| compound | space group | system | theory | remark | result |
|---|---|---|---|---|---|
| CuMn5S8 | No. 216 | neutral S-site vacancy (next to 1 Cu and 3 Mn), supercell size: 28 atoms | PBEsol | - | mean outward shift of the defect site's first shell of neighbours 0.269 Å; largest shift of a host atom 0.378 Å |
| LiScPdGe | No. 216 | - | HSE06 | - | lattice constant a 6.255 Å |
| CuBiO3 | No. 14 | (001) surface, 4.2 Å thick film | MACE-MPA-0 (machine-learned potential) | - | surface energy 0.29 J/m2 |
| Cd3ZnSTe3 | No. 160 | (11-20) surface, 11.0 Å thick film | LDA | - | electron affinity 4.24 eV |
| Zn3SiGe2P6 | No. 5 | - | HSE06 | - | volume 19.7 Å³/atom |
| Co26Pb | No. 225 | - | LDA | - | density of states within about 0.4 eV of the Fermi level 1.235 states/eV per atom; spin polarisation near the Fermi level -55.24 %; largest spin moment on one atom 1.647 μB |
| SrAuP | No. 119 | - | HSE06 | - | theoretical band gap 0.00 eV |
| Ta4WC5 | No. 139 | (001) surface, 11.0 Å thick film | r2SCAN+SOC | doubtful: it includes the strain energy of another functional's geometry | surface energy 1.67 J/m2 |
| YZrZn4 | No. 216 | neutral Zn-site vacancy, 24-site supercell, all Δμ = 0 relative to the elemental phases | r2SCAN | - | formation energy 1.71 eV |
| MnHfF6 | R-3 | - | CHGNet 0.3.0 (machine-learned potential) | - | elastic constant C44 17.44 GPa; Poisson's ratio (Hill average) 0.249; longitudinal speed of sound in a polycrystal 2.939 km/s; transverse speed of sound in a polycrystal 1.700 km/s; elastic Debye temperature 218.1 K |
| Ge3Si2C | No. 156 | (11-20) surface, 9.3 Å thick film | PBEsol | - | mean distance to the nearest neighbour 2.177 Å; distance between the film's outermost nuclei 8.645 Å; shortest distance between two atoms 1.891 Å |
| Nb3VTe8 | R-3m | sheet, 3 layers | rVV10 | not the ground state | density of states within about 0.2 eV of the Fermi level 0.556 states/eV per atom; spin polarisation near the Fermi level 11.31 %; largest spin moment on one atom 1.721 μB |
| Ca2Mg5As3N2 | No. 139 | Sn-for-As substitution (12-fold site), site fraction 1/12 | HSE12s | - | density of states within about 0.4 eV of the Fermi level 0.202 states/eV per atom |
| Hf2Zr3C5 | No. 12 | - | r2SCAN | - | volume 12.8 Å³/atom |
| LaAu2In2 | No. 139 | - | r2SCAN | - | volume 24.0 Å³/atom |
| Zr3ZnO | No. 63 | (110) surface, 12.9 Å thick film | LDA | doubtful: it includes the strain energy of another functional's geometry | surface energy 2.28 J/m2 |